Simulation summary

compound; space group; case; functional; result
NH4At (110); P-43m, No. 215; t_film = 15.4 Å; hybrid DFT (HSE06); computed energy band gap 3.2 eV
Si7C; Cm, No. 8; boron incorporated on the carbon sublattice (BC) (site 1 of 2), 25% B doping; MGGAC; N(E) within ~0.4 eV of E_F 0.104 states/eV per atom
Cs4Ac3YTe8; C2/m, No. 12; -; MACE-MPA-0 (machine-learned potential); formation energy from the elements -1.5 eV/atom
Co5RuGe2Si; Amm2; -; optB88-vdW; "N(E) within ~0.4 eV of E_F 1.229 states/eV per atom; spin polarisation near the Fermi level -55.78 %; largest local spin magnetic moment μ_spin 1.145 μB"